According to r2SCAN with independent particles and HSE06's gap, where absorption reaches 1 per μm, stetindite (CeSiO4) (gap: HSE06, wavelength: 589, thickness: 500) (remark: by direct transitions alone, 0.06 eV above the indirect gap) has a photon energy at which the absorption coefficient reaches 1 μm⁻¹ of 3.39 eV.